Computed values

[detailed balance with unit sticking on optB88-vdW//rev-vdW-DF2] HMe-amd adsorbed on Al/Cu-terminated θ-CuAl2(101), HMe-amd: N,N'-dimethylacetamidine (remark: the same calculation in rev-vdW-DF2 missed its lab check on binding energies): lg(k_des/s⁻¹) at T = 200 °C = 2.3, lg(k_des/s⁻¹) at T = 300 °C = 4.9, lg(k_des/s⁻¹) at T = 400 °C = 6.8